When Sn3Ge (space group P-4m2) is calculated with PET-MAD-S 1.6 (machine-learned potential) (remark: metallic, and in good metals electrons carry most of the heat; the lattice part leaves out scattering by electrons, so may be too high), the electronic contribution to the thermal conductivity (WF law, PBEsol with SOC, 300 K) is 32.00 W/mK, the average lattice thermal conductivity at room temperature is 13.35 W/mK, the κL (⊥ c, 300 K) is 13.34 W/mK, the c-axis κ_lat at room temperature is 13.38 W/mK and the orientation-averaged phonon thermal conductivity at room temperature for isotopically pure material is 14.01 W/mK.